According to LDA, α-lead(IV) oxide (remark: doubtful: it includes the strain energy of another functional's geometry) has a formation energy per atom of -1.16 eV per atom. When it is measured, the formation enthalpy is -265.95 kJ/mol (α (columbite type)). At the r2SCAN level, monoclinic KZrSe2F (P21/m) shows a unit-cell parameter a of 7.655 angstrom, a unit-cell parameter b of 3.886 angstrom and a c of 9.018 angstrom. According to PBEsol, hexagonal Y3MnAl3Ge2 (P-62m) has a volume of 19.0 A^3/atom. At the PBEsol level, a neutral missing niobium atom (4-fold site) in tetragonal Nb5Ga2Sb (I4/mcm) (32-atom supercell) shows a N(E) within ~0.4 eV of EF of 0.505 states/eV per atom.